Calculated properties

At the DD-r2SCAN level, an antimony-for-zinc substitution (Sb_Zn) in B4 zinc oxide (M_tot = 0 μ_B at q = +3, M_tot = 1 μ_B at q = +2, metastable state at q = +3) (remark: one charge is never the lowest (negative U); from an extrapolated curve; such values missed their lab check) shows a lattice relaxation energy in charge state +2, starting from the relaxed structure of charge state +3 of 0.85 eV and a S_HR in charge state +2, from the geometry of charge state +3 of 24.
According to DD-r2SCAN + one-dimensional multiphonon theory with HSE06 coupling, a substitutional selenium impurity next to a substitutional platinum impurity (Se_Si–Pt_Si) in diamond cubic silicon (total magnetic moment 0 μB for q = +2 and 1 μB for q = +1) (remark: such values missed their lab check badly, and real capture can be far faster) has a direct non-radiative multiphonon capture cross-section for holes at room temperature, defect initially in charge state +1 of 1.7e-16 cm².
At the PBEsol on HSE06 geometries level, Li on Ga's site next to P on N's site in wurtzite GaN (P63mc) (charge +1, spin 1/2, about C1 symmetry, nucleus: Ga with 4 N at 1.92 to 2.00 Å, 3.03 Å from the atom with the most spin) (remark: this charge is never the stable one) shows a ⁶⁹Ga quadrupole coupling constant of 20.1 MHz and an atomic spin population (Voronoi partitioning) of 0.003 electrons.
According to HSE06, a germanium monovacancy next to a silicon-for-germanium substitution (V_Ge–Si_Ge) in rutile germanium dioxide (charge -3, spin 1/2, about C1 symmetry, nucleus: O with 1 Si at 1.80 Å and 2 Ge at 1.90 to 1.96 Å, 2.32 Å from the atom with the most spin) has a PAW-sphere p spin population of the atom of 0.102 electrons.